Computed values

MoPd6Al [P4/mmm] by HSE06 → D(E) averaged from about 0.4 eV below to about 0.4 eV above E_F 0.306 states/eV per atom, spin polarisation of the electronic states near the Fermi level 50.52 %, max. atomic spin moment m_s 1.328 Bohr magnetons
copper zinc silicon sulfide [Pmn21], O replacing S (OS) (site 2 of 3), 1 in 16 by BLYP → calculated largest eigenvalue gap in the neighborhood of the Fermi level 1.624 eV, calculated occupied-unoccupied gap 1.624 eV [observed: undoped Cu2ZnSiS4 (orthorhombic, wurtzite-derived, Pmn21): band gap 3.04 eV]
Ti4AuSiN2 [P-6m2], neutral antisite Si on the Au sublattice (SiAu), 32-atom cell, from the pure elements by r²SCAN → defect formation energy 0.11 eV
famatinite (Cu3SbS4), Cd replacing Sb (CdSb), 1 in 4 by r²SCAN → D(E) averaged from about 0.4 eV below to about 0.4 eV above E_F 0.441 states/eV per atom
Sc2BiS [R-3m], As replacing Bi (AsBi), 1 in 7 by optB88-vdW → D(E) averaged from about 0.4 eV below to about 0.4 eV above E_F 0.506 states/eV per atom
YCuS2 [P212121], (001) surface plane, 12.4 Å film by HSE06 → EA 4.06 eV
Ta2WMoN4 [P3m1], neutral antisite Ta on the Mo sublattice (TaMo), 32-atom cell, from the pure elements by GAM (remark: doubtful: it includes the strain energy of another functional's geometry) → defect formation energy -1.08 eV
Hf2Rh2Au [P4/mbm], (100) surface plane, 11.0 Å film by optB86b-vdW (remark: doubtful: it includes the strain energy of another functional's geometry) → surface energy 2.03 J/m^2